hexagonal CuPtNb (11-20) (space group P-6m2, #187), d_slab = 10.8 Å by r2SCAN -> mean distance to the nearest neighbour 2.582 Å, distance between the film's outermost nuclei 9.060 Å, shortest distance between two atoms 2.480 Å